1. CHOH on Ru(0001) precovered with C7H11 (2,4-dimethylpentadienyl) at 1.3 per nm², 1.59 nm² cell, dmpd: 2,4-dimethylpentadienyl: r2SCAN+rVV10//rev-vdW-DF2 (remark: the same calculation in rev-vdW-DF2 missed its lab check on clean surfaces; an adsorbed state may be short-lived; the clean surface's cell may differ in width) adsorption energy relative to that on the clean surface (positive = destabilized) 0.17 eV
2. wurtzite GaN (P63mc), Cd on Ga's site next to In on Ga's site, charge +1, spin 1, about C1 symmetry, nucleus: In with 4 N at 2.10 to 2.12 Å, part of the defect, 5.15 Å from the atom with the most spin: HSE06 quadrupolar coupling constant C_Q of ¹¹⁵In 100 MHz, asymmetry parameter of the electric-field-gradient (EFG) tensor 0.07, Voronoi atomic spin population ρ -0.002 electrons, integrated s spin density inside the atomic PAW sphere -0.006 electrons, p-orbital spin population in the atom's PAW sphere -0.002 electrons, N_d↑ − N_d↓ in the atom's PAW sphere 0.008 electrons
3. hexagonal tantalum diboride (P6/mmm, #191), substitutional potassium impurity at the tantalum site (K(Ta)): r²SCAN (remark: not checked against measurements; the ideal crystal is unstable in this method) dissolution energy of K with elemental bulk K and Ta as reference states 4.56 eV
4. hydroxylated m-HfO2(001) at a bridging OH coverage of 7.6 nm⁻², Cl atom (in Cl2Hf; bonded to Hf) of the adsorbed product of the step O-H* + O-HfCl3* → (O)2HfCl2* + HCl (earlier: HfCl4 binds at O-H and loses Cl as HCl), θ = 0.95 nm⁻²: r2SCAN+rVV10 (remark: the product may have lower forms) Cl–Hf bond length 2.36 Å, height z (z = 0 at the top heavy atom of the adsorbate-free surface) 3.1 Å
5. Hf-doped BaZrO3 perovskite (6 Hf replacing Zr per 8 f.u.), one quasi-random cell, stress-free, space group Pmma, pseudocubic axes a ≤ b ≤ c: LDA (remark: the same calculation in PBEsol on the r2SCAN+rVV10 structure missed its lab check; its symmetry isn't settled) optical relative permittivity parallel to a 4.78, ε_∞ along b 4.78, clamped-ion dielectric constant in the c direction 4.82
6. polar Pca2₁ phase of HfO2 with 6.25 cat.% La and 6.25 cat.% Ta, (001) film, -2% biaxial strain, Hf28La2Ta2O64 SQS cell, homogeneous polarization switching via the tetragonal phase: r²SCAN (remark: not checked against measurements) energy barrier to polarisation reversal, ΔE_b 66.2 meV per formula unit, ΔE between final and initial polarization states, E_final − E_initial, with dopants kept on their original sites -6.9 meV per formula unit, P_sp (half the switching charge along c) 55.9 μC/cm2
7. SiH3N(CH3)2 on the Si-terminated RhSi(011) surface (MnP type, axes b < a < c) with a precoverage of 7.6 Cl per nm², surface cell area 1.58 nm²: RPBE//rev-vdW-DF2 (remark: the same calculation in rev-vdW-DF2 missed its lab check on clean surfaces; the layer rearranges into a higher form than its reference, and a lower one may exist) surface binding energy of the adsorbate, E_b (negative if bound) 1.29 eV
8. (001)-oriented CaTiO3/CaHfO3 perovskite superlattice, stacking: 1/1 cation planes, applied stress: none, space group: P21: r2SCAN+rVV10 (remark: not checked against measurements) mean Ca–X distance (X = bonded atom) 2.452 Å, shortest nearest-neighbour bond length at Ca sites 2.293 Å, ECN of Ca 7, maximum displacement of calcium atoms from their ideal sites 0.34 Å, mean Ti–X distance (X = bonded atom) 1.956 Å, shortest nearest-neighbour bond length at Ti sites 1.883 Å
9. amorphous 1:3:6 indium-gallium-zinc oxide, Zn atom (bonded to 5 O; 3.74 Å from the defect) at an O vacancy (charge 0; the missing O was bonded to 1 Ga and 2 Zn; nearest metals Zn at 1.3 Å, Ga at 1.6 Å, Ga at 2.8 Å, Zn at 2.9 Å and Zn at 3.4 Å): r²SCAN (remark: such values missed their lab check; a learned potential made the glass) electric quadrupole interaction constant C_Q(⁶⁷Zn) 21.7 MHz, EFG tensor asymmetry 0.67
10. the reaction CH3CH(CH3)NC(CH)NCH(CH3)CH3* → CH3CH(CH3)NC(C)NCH(CH3)CH3* + H* on Co/Si-terminated CoSi2(110): rev-vdW-DF2 length of the breaking C-H bond in the transition state 1.72 Å, magnitude of the imaginary frequency at the transition state in the rigid-slab approximation 703 cm^-1, net QTAIM charge on the adsorbate in the transition state -2.44 e, zero-point energy contribution to the forward activation barrier -0.10 eV
11. amorphous InGaZnO4 (cooled at 3 K/ps), O atom (bonded to 2 In and 2 Ga; 3.71 Å from the defect) at an O vacancy holding one H (charge -1; as H on metal; the missing O was bonded to 3 Ga; nearest metals Ga at 1.7 Å, Ga at 2.0 Å, Ga at 2.2 Å, Ga at 3.0 Å and Zn at 3.3 Å): HSE06 on r2SCAN geometries (remark: such values missed their lab check; a learned potential made the glass; metals trap two of the electrons, and in HSE06 such forms are almost never as stable as charge +1) ¹⁷O quadrupole coupling constant (C_Q) 3.33 MHz
12. OH-terminated MgO(111) (initial bridging hydroxyl density 13.1 nm⁻²) with HCl adsorbed at a coverage of 2.2 nm⁻², 0.92 nm² surface cell: r2SCAN+rVV10 number of broken back bonds per cell 0